Computed values

Task: estimate the GGA-PBEsol result for the (0001) surface plane of Pt7Au2 intermetallic in P-31m (t_film = 13.7 Å).
Answer: DOS near EF (about ±0.2 eV) 1.512 states/eV per atom

Task: estimate the EAM (force field) result for Pd4Pt2CoAl2 intermetallic in Cm (remark: doubtful: it relaxed to a cell whose proportions differ from the given one's by over 8%).
Answer: Voigt–Reuss–Hill shear modulus 58.54 GPa, aggregate Young's modulus Y (VRH) 160.0 GPa, Γ-point frequency of the computational cell's topmost phonon branch 302.6 cm⁻¹, Poisson's ratio (Voigt–Reuss–Hill average) 0.367, longitudinal wave speed cL in a polycrystal 4.853 km/s and vt (polycrystal) 2.226 km/s

Q: What does HSE06 hybrid DFT give for the point defect V_F[0] (2-fold site) in layered perovskite dipotassium tetrafluorozincate (35-atom simulation cell)?
A: The theoretical largest spacing between adjacent energy levels near the Fermi level is 4.370 eV, the theoretical energy separation between the highest filled and lowest empty states is 1.326 eV, the net spin magnetization integrated over the cell is 1 μB and the largest atomic spin magnetic moment is 0.113 μB.

Q: What does GGA-PBEsol give for the barium palladium tin antimonide BaPd2SnSb in P-1?
A: The cell parameter a is 4.660 Å, the lattice parameter b is 4.677 Å and the lattice parameter c is 10.81 Å.

Task: estimate the r2SCAN+SOC result for the lanthanum gallium antimonide La4GaSb in C2/c.
Answer: ΔEf -0.72 eV/atom

Q: What does PET-MAD-S 1.6 (machine-learned potential) give for the (010) surface plane of SrAuGa2Sn intermetallic in Imm2 (t_film = 9.3 Å)?
A: The surface formation energy is 0.71 J m⁻².

Q: What does GGA-PBEsol give for the point defect Co_Pd (site 2 of 2) in VPd3Au12 intermetallic in P4/mmm (1 out of 6)?
A: The substitution energy is 1.45 eV.

Task: estimate the HSE06 hybrid DFT result for the point defect Mn_Ac[0] in actinium zinc manganese oxide Ac2ZnMnO6 in C2/m (supercell size: 30 atoms, reference: pure elements) (remark: doubtful: it includes the strain energy of another functional's geometry).
Answer: energy of formation 6.12 eV